Simulation summary

## diamond cubic Si (space group Fd-3m), Bi on Si's site next to C on Si's site, charge 0, spin 1/2, about C3v symmetry, nucleus: Si with 4 Si at 2.35 to 2.36 Å, 3.45 Å from the atom with the most spin, mean of 3 alike
DD-PBE0 on HSE06 geometries results
remark: the isotropic part lacks core polarization
A_iso(²⁹Si): -11.0 MHz
anisotropic HF interaction constant b for ²⁹Si (defined by A∥ = a + 2b): -0.76 MHz

## 4H-silicon carbide (space group P6₃mc, hexagonal), (Ga_Si + Ga_Si) complex, 4H polytype, charge -1, spin 1/2, on the hexagonal site of Si and the hexagonal site of Si, about Cs symmetry, nucleus: Si with 4 C at 1.85 to 1.90 Å, 3.56 Å from the atom with the most spin, mean of 2 alike
DD-PBE0 on HSE06 geometries results
remark: the isotropic part lacks core polarization
A_iso(²⁹Si): 7.82 MHz
anisotropic HF interaction constant b for ²⁹Si (defined by A∥ = a + 2b): -0.19 MHz

## zincblende Si₀.₅Ge₀.₅ (space group F4̄3m, cubic), (Sn_Ge + V_Si) complex, an ordered alloy, charge 0, spin 1, about C3v symmetry, nucleus: Si with 4 Ge at 2.40 Å, 6.09 Å from the atom with the most spin, mean of 6 alike
r2SCAN on HSE06 geometries results
remark: the ground state is unsure; probably depends on the cell's size; the isotropic part lacks core polarization
A_iso(²⁹Si): -3.50 MHz
anisotropic HF interaction constant b for ²⁹Si (defined by A∥ = a + 2b): -0.93 MHz

## quartz (silica) (space group P3₂21, trigonal), (Ge_Si + Cuᵢ) complex, charge +2, spin 1/2, about C1 symmetry, nucleus: Si with 4 O at 1.57 to 1.69 Å, 2.75 Å from the atom with the most spin
HSE06 results
remark: the isotropic part lacks core polarization
A_iso(²⁹Si): 3.41 MHz
anisotropic HF interaction constant b for ²⁹Si (defined by A∥ = a + 2b): -0.52 MHz

## beta-silicon nitride, vanadium on the Si site, charge -1, spin 1, about Cs symmetry, nucleus: Si with 4 N at 1.68 to 1.74 Å, 3.07 Å from the atom with the most spin
DD-PBE0 on HSE06 geometries results
remark: the isotropic part lacks core polarization
A_iso(²⁹Si): -7.48 MHz
anisotropic HF interaction constant b for ²⁹Si (defined by A∥ = a + 2b): -0.78 MHz

## zirconium silicate (ZrSiO₄) (space group I4₁/amd, tetragonal), (La_Zr + V_O) complex, charge -2, spin 1/2, about Cs symmetry, nucleus: Si with 3 O at 1.69 to 1.72 Å, 3.03 Å from the atom with the most spin
DD-PBE0 on HSE06 geometries results
remark: the isotropic part lacks core polarization
A_iso(²⁹Si): -125 MHz
anisotropic HF interaction constant b for ²⁹Si (defined by A∥ = a + 2b): -9.26 MHz

## disilicon dinitride oxide (Si₂N₂O) (space group Cmc2₁, orthorhombic), (C_N + P_Si) complex, charge -1, spin 1/2, about C1 symmetry, nucleus: Si with 1 O at 1.63 Å and 3 N at 1.71 to 1.74 Å, 3.0 Å from the atom with the most spin
PBEsol on HSE06 geometries results
remark: this charge is never the stable one; the isotropic part lacks core polarization
A_iso(²⁹Si): -30.7 MHz
anisotropic HF interaction constant b for ²⁹Si (defined by A∥ = a + 2b): -2.06 MHz